Simulation summary

Cs1 H1 (#221)
functional: r²SCAN+rVV10
heat of formation: 0.06 eV per atom
measured: Cs1 H1 (fcc, Fm-3m): formation enthalpy = -54.21 kJ/mol, or -0.2809 eV/atom

As2 Ga1 K2 Na1 (#72)
functional: r2SCAN
heat of formation: -0.65 eV per atom

YAgTe2 (P-421m)
functional: r²SCAN+rVV10
heat of formation: -1.08 eV per atom

O6 Sb1 Sr2 Ta1 (#87)
functional: r2SCAN
heat of formation: -2.70 eV per atom

Ba3 C4 N2 Ni1 (#11)
functional: PBE
heat of formation: -0.39 eV per atom

K1 Mg2 O4 Yb1 (#123)
functional: r2SCAN
heat of formation: -2.52 eV per atom

F4 La1 Rb1 (#123)
functional: r²SCANh
heat of formation: -4.03 eV per atom

Cs2 Pb1 Sn1 (#15)
functional: r²SCAN+rVV10
heat of formation: -0.41 eV per atom

Ti1 Zr8 (#189)
functional: r2SCAN
heat of formation: 0.02 eV per atom

Co2 O8 Pt3 (#166)
functional: r²SCAN+U
heat of formation: -0.81 eV per atom

Cl5 H9 Si4 (#1)
functional: r²SCAN+D4
heat of formation: -0.43 eV per atom

B2 LuMg
functional: PBE
heat of formation: -0.04 eV per atom

Cs2P4O11 (C2)
functional: r2SCAN
heat of formation: -2.32 eV per atom

Na1 O2 V1 (#156)
functional: r2SCAN
heat of formation: -2.38 eV per atom

Ga2 Hg1 Lu1 Zr1 (#26)
functional: r2SCAN
heat of formation: -0.55 eV per atom

Ca1 F5 Fe1 (#15)
functional: r²SCAN+U
heat of formation: -3.32 eV per atom